Task: estimate the PBE+D3(BJ) result for a sheet of MoSSe (P-3m1) (4 layers).
Answer: energy of cleavage 0.54 J m-2

Task: estimate the PBE+D3(BJ) result for a sheet of 3R-MoSe2 (1 ML).
Answer: energy of cleavage 0.56 J m-2

Q: What does DFT (LDA) give for a sheet of alpha-PbO (P4/nmm) (3 layers)?
A: The energy of cleavage is 0.33 J m-2.

Task: estimate the PBE+D3(BJ) result for a sheet of monoclinic InSe (2-layer-thick film).
Answer: energy of cleavage 0.51 J m-2

Task: estimate the PET-OMAD-S+D3(BJ) (machine-learned potential) result for a sheet of ordered Cd0.5Hg0.5Br2 (C2/m) (2-layer-thick film).
Answer: energy of cleavage 0.33 J m-2

Q: What does PBE+D3(BJ) give for a sheet of hafnium vanadium sulfide HfVS4 (P2/m) (1 ML)?
A: The energy of cleavage is 0.51 J m-2.

Task: estimate the PBE+D3(BJ) result for a sheet of ZrTiTe4 (P2/m) (3 layers).
Answer: energy of cleavage 0.65 J m-2

Task: estimate the r²SCAN+rVV10 result for a sheet of B2O3 (R-3c) (1 ML).
Answer: energy of cleavage 0.30 J m-2

Q: What does PBE+D3(BJ) give for a sheet of NbWS4 (Pm) (1 layer)?
A: The energy of cleavage is 0.61 J m-2.

Task: estimate the PBE+D3(BJ) result for a sheet of S2Se2SnZr (Pm) (1 ML).
Answer: energy of cleavage 0.36 J m-2

Q: What does r²SCAN+D3(BJ) give for a sheet of indium telluride InTe (P-6m2) (2-layer-thick film)?
A: The energy of cleavage is 0.24 J m-2.

Q: What does PBE+D3(BJ) give for a sheet of InSbSeTe2 (R3m) (1 ML)?
A: The energy of cleavage is 0.45 J m-2.

Task: estimate the CHGNet 0.3.0+D3(BJ) (machine-learned potential) result for a sheet of 3R-MoS2 (3-layer-thick film).
Answer: energy of cleavage 0.47 J m-2

Task: estimate the PBE+D3(BJ) result for a sheet of hexagonal GaS (4-layer-thick film).
Answer: energy of cleavage 0.30 J m-2

Task: estimate the rVV10 result for a sheet of ordered Sn0.25Ge0.75S0.5Se0.5 (Pm) (2-layer-thick film).
Answer: energy of cleavage 0.58 J m-2

Task: estimate the DFT (LDA) result for a sheet of 1T-Se2Ti (2-layer-thick film).
Answer: energy of cleavage 0.31 J m-2

Q: What does DFT (LDA) give for a sheet of α-OSn (1 ML)?
A: The energy of cleavage is 0.59 J m-2.

Task: estimate the PBE+D3(BJ) result for a sheet of Br2Ca2CuO2 (I4/mmm) (1 ML).
Answer: energy of cleavage 0.34 J m-2

Task: estimate the PET-OMAD-S+D3(BJ) (machine-learned potential) result for a sheet of BiSb5Se3Te6 (Cm) (2-layer-thick film).
Answer: energy of cleavage 0.71 J m-2

Q: What does PBE+D3(BJ) give for a sheet of LiCuBr2 (P-4m2) (2 layers)?
A: The energy of cleavage is 0.30 J m-2.

Task: estimate the PBE+D3(BJ) result for a sheet of LiAuI4 (P21/c) (1 layer).
Answer: energy of cleavage 0.29 J m-2

Task: estimate the PBE+D3(BJ) result for a sheet of BiSb3Se2Te4 (Pm) (1 ML).
Answer: energy of cleavage 0.46 J m-2

Q: What does vdW-DF-cx give for a sheet of tin copper oxide SnCuO2 (P4mm) (2-layer-thick film) (remark: doubtful)?
A: The energy of cleavage is 0.57 J m-2.

Q: What does SevenNet-l3i5+D3(BJ) (machine-learned potential) give for a sheet of 1T-Se2Sn (P-3m1) (1 ML)?
A: The energy of cleavage is 0.34 J m-2.

Task: estimate the PBE+D3(BJ) result for a sheet of MoSeTe (P-3m1) (2-layer-thick film).
Answer: energy of cleavage 0.56 J m-2

Q: What does r²SCAN+D3(BJ) give for a sheet of BiSbSeTe2 (R3m) (3-layer-thick film) (remark: doubtful: it includes the strain energy of another functional's geometry)?
A: The energy of cleavage is 0.36 J m-2.

Q: What does PBE+D3(BJ) give for a sheet of tantalum molybdenum selenide TaMoSe4 (Pmmn) (2-layer-thick film)?
A: The energy of cleavage is 0.61 J m-2.

Q: What does PBE+D3 give for a sheet of BiSbSTe2 (C2/m) (2 layers)?
A: The energy of cleavage is 0.31 J m-2.

Task: estimate the rev-vdW-DF2 result for a sheet of SSeW (Cm) (2-layer-thick film).
Answer: energy of cleavage 0.37 J m-2

Task: estimate the rev-vdW-DF2 result for a sheet of tantalum sulfide TaS2 (R-3m) (2-layer-thick film).
Answer: energy of cleavage 0.43 J m-2

Task: estimate the DFT (LDA) result for a sheet of ordered GeS0.25Se0.25Te0.5 (Pm) (2-layer-thick film) (remark: doubtful).
Answer: energy of cleavage 0.37 J m-2

Q: What does PET-OMat-S+D3(BJ) (machine-learned potential) give for a sheet of ZnSn3O4 (I4mm) (2 layers)?
A: The energy of cleavage is 0.42 J m-2.